Q: What does r2SCAN with HSE06 band edges give for Zr on Sc's site in Sc2W3O12 in Pbcn (remark: further charges may be stable)?
A: The (+1/0) charge transition level above the VBM is 4.91 eV and the (+1/0) charge transition level below the CBM is 0.84 eV.